## Pt (space group Fm-3m), I trapped at a vacancy
RPBE on rescaled r2SCAN geometries results
remark: not checked against measurements; run without spin, though r2SCAN would give the crystal moments; the small cell strains the interstitial, raising its energy
log10 of the vacancy concentration per host atom required to trap 50% of the I at 100 °C: -69.7
log10 of the vacancy concentration per host atom required to trap 50% of the I at 400 °C: -38.8
log10 of the vacancy concentration per host atom required to trap 50% of the I at 800 °C: -24.5

## cubic cobalt monosilicide (space group P2$_1$3), iodine trapped by the cobalt vacancy
r2SCAN+rVV10 on rescaled r2SCAN geometries results
remark: not checked against measurements; the small cell strains the interstitial, raising its energy
log10 of the vacancy concentration per host atom required to trap 50% of the I at 100 °C: -49.4
log10 of the vacancy concentration per host atom required to trap 50% of the I at 400 °C: -27.3
log10 of the vacancy concentration per host atom required to trap 50% of the I at 800 °C: -17.0